1. Co2IrNb2 (P4/mbm, no. 127): r2SCAN mean interband ε″ (800–2500 nm) 39
2. Rh2SbSc (P4/mmm, no. 123): r2SCAN mean interband ε″ (800–2500 nm) 23
3. Br3La6PSi2 (C2/m, no. 12): r²SCAN+rVV10 mean interband ε″ (800–2500 nm) 7.3
4. La2Si4Ta3 (P21/c, no. 14): r2SCAN mean interband ε″ (800–2500 nm) 33
5. CLa2Sb2Y2 (I4/mmm, no. 139): r²SCAN+rVV10 mean interband ε″ (800–2500 nm) 14
6. Pt8AuB5 (C2/m): r2SCAN mean interband ε″ (800–2500 nm) 36
7. Nb2FeSi2 (Immm): r2SCAN mean interband ε″ (800–2500 nm) 37
8. AsNbNi (Pnma, no. 62): r2SCAN mean interband ε″ (800–2500 nm) 41
9. CY2 electride (R-3m, no. 166): r²SCAN+rVV10 mean interband ε″ (800–2500 nm) 12
10. Hf3Re2Tl (P4/mmm, no. 123): r2SCAN mean interband ε″ (800–2500 nm) 19
11. Ta2RuPt (P4/mmm): r2SCAN mean interband ε″ (800–2500 nm) 20
12. Ba5Ga5Sb (P-6m2, no. 187): r2SCAN mean interband ε″ (800–2500 nm) 21
13. C4RuSc3 (C2/m, no. 12): r2SCAN mean interband ε″ (800–2500 nm) 15
14. HfNiPd2 (P4/mmm, no. 123): r2SCAN mean interband ε″ (800–2500 nm) 8.7
15. Al5CeNi2 (Immm, no. 71): r2SCAN mean interband ε″ (800–2500 nm) 32
16. CNb2Si (P63/mmc, no. 194): r2SCAN mean interband ε″ (800–2500 nm) 26
17. Ni2Rh (Immm, no. 71): r2SCAN mean interband ε″ (800–2500 nm) 62
18. Ir4Pt (Immm, no. 71): r2SCAN mean interband ε″ (800–2500 nm) 73
19. La3Pd5 (P-62m, no. 189): r2SCAN mean interband ε″ (800–2500 nm) 34
20. MgSn4 (I4/mmm, no. 139): r2SCAN mean interband ε″ (800–2500 nm) 23
21. AsDyORu (P4/nmm, no. 129): r2SCAN mean interband ε″ (800–2500 nm) 4.7
22. ScZn5 (P6/mmm): r2SCAN mean interband ε″ (800–2500 nm) 21
23. Co2Ta2Ti5Zn (P4/mbm, no. 127): r2SCAN mean interband ε″ (800–2500 nm) 41
24. RhRuSn4 (I4/mcm, no. 140): r2SCAN mean interband ε″ (800–2500 nm) 29